When GaGe2InTe (space group I-4m2) is calculated with r²SCAN+rVV10, the ρ is 5.47 g/cm^3, the energy above the lowest-energy combination of other phases is 47 meV/atom and the E_coh is 3.39 eV/atom. When YSc2Ge (space group P21/c) is calculated with r2SCAN meta-GGA, the ρ is 4.40 g/cm^3, the energy above the lowest-energy combination of other phases is 32 meV/atom, the E_coh is 4.62 eV/atom and the Fermi-level density of states is 0.63 per eV per atom. When the O6Ru2Sr (0001) surface (space group P-31m) is calculated with r2SCAN meta-GGA, the E_vac − E_VBM is 3.52 eV. We ran r2SCAN meta-GGA on Sr2TiSiO6 (space group I41/amd) and found that its calculated energy band gap is 2.37 eV. We ran DFT (PBEsol) on Sc2V5Fe4Ni2Sb7 (space group I-4m2) and found that its E_f is -0.39 eV/atom. We ran r2SCAN meta-GGA on NbTi2Zr (space group P-3m1) and found that its maximum local moment m_max is 0.75 μB, its μ0M is 0.00 T and its magnitude of the spin polarisation of the Fermi-level density of states is 0.00 %. When Cu2V3W5 (space group P4mm) is calculated with r2SCAN meta-GGA, the E_f is -0.01 eV/atom. We ran HSE06 hybrid DFT on CrLi8MnO8P4 (space group P-4) and found that its calculated energy band gap is 0.21 eV. We ran r2SCAN meta-GGA on BNbO4 (space group I4_1/a) and found that its ρ is 5.68 g/cm^3, its energy above the lowest-energy combination of other phases is 196 meV/atom and its E_coh is 6.60 eV/atom. Experiment gives BNbO4 (zircon type, I41/amd) a density of 5.27 g/cm³ (X-ray density). We ran r2SCAN meta-GGA on Na2SnOsO6 (space group P21/c) and found that its maximum local moment m_max is 0.90 μB, its μ0M is 0.21 T and its energy of the lowest non-ferromagnetic order relative to the ferromagnetic state is 24 meV per magnetic atom. When Mg3N4Sc2 (space group P6_3/mmc) is calculated with r2SCAN meta-GGA, the atomic volume is 11.9 Å³ per atom. We ran r²SCAN+rVV10 on OSTe (space group P-1) and found that its E_f is -0.52 eV/atom. When AlC2Cr3 (space group P6_3/mmc) (double counting: fixed, bands: r2scan, kelvin: 600) is calculated with r²SCAN+DMFT at 600 K with a fixed double counting, the magnetic-ion character at the poorer band edge in DMFT, set to 0 if gapless or if a wide band determines the gap is 0.00 %. We ran r2SCAN meta-GGA on BeCd2O3 (space group Pca2_1) and found that its E_f is -1.79 eV/atom. When the NiO2Sr (111) surface (space group Cmcm) (spin polarization neglected) is calculated with r²SCAN+U, the surface energy σ is 1.06 J m⁻². When In3O3Sc (space group P-31m) is calculated with r2SCAN meta-GGA, the ρ is 5.88 g/cm^3, the energy above the lowest-energy combination of other phases is 245 meV/atom and the E_coh is 4.62 eV/atom. When FeNiSi4 (space group P4/mmm) is calculated with r2SCAN meta-GGA, the atomic volume is 12.7 Å³ per atom. We ran r2SCAN meta-GGA on Ba2CuSe3 (space group P4/nmm) and found that its atomic volume is 29.5 Å³ per atom. We ran r2SCAN meta-GGA on F6SiSr (space group R-3) and found that its total magnetic moment per atom is 0.00 μB per atom. When GaO5ScTi (space group P2_12_12_1) (spin polarization neglected) is calculated with r²SCAN+U, the E_f is -3.12 eV/atom. We ran r2SCAN meta-GGA on Al8Cr2Mo (space group C2/m) and found that its total magnetic moment per atom is 0.00 μB per atom. When Fe2AlGe (space group Fm-3m) is calculated with r2SCAN meta-GGA, the E_f is 0.04 eV/atom. We ran PBEsol+DMFT at 600 K on Cu6MgO8 (space group Fm-3m) and found that its magnetic-ion character at the poorer band edge in DMFT, set to 0 if gapless or if a wide band determines the gap is 0.00 %. We ran r²SCAN+rVV10 on BrFGd (space group P6_3mc) and found that its E_f is -2.76 eV/atom. When HfNbSi2 (space group P2_1/c) is calculated with r2SCAN meta-GGA, the atomic volume is 16.3 Å³ per atom. We ran r2SCAN meta-GGA on VCoPd (space group I4mm) and found that its calculated energy band gap is 0.00 eV. When pyrite-type N2Si is calculated with HSE06 hybrid DFT, the calculated smallest direct band-gap energy Eg,dir is 7.34 eV. When CO7Ta2 (space group C2/c) is calculated with r²SCAN+rVV10, the total magnetic moment per atom is 0.00 μB per atom. We ran r2SCAN meta-GGA on TiMoFeRu3GaGe (space group P4/nmm) (remark: the magnetic order is undecided) and found that its maximum local moment m_max is 1.19 μB, its μ0M is 0.00 T, its magnitude of the spin polarisation of the Fermi-level density of states is 0.00 % and its energy of the lowest non-ferromagnetic order relative to the ferromagnetic state is -1 meV per magnetic atom. We ran r2SCAN meta-GGA on NaAgSiF6 (space group Immm) and found that its total magnetic moment per atom is 0.00 μB per atom. We ran r2SCAN meta-GGA on BN2Ti4 (space group Cmcm) and found that its E_f is -1.44 eV/atom. When GeHo4Rb4Tc (space group P-1) is calculated with r2SCAN meta-GGA, the atomic volume is 69.2 Å³ per atom.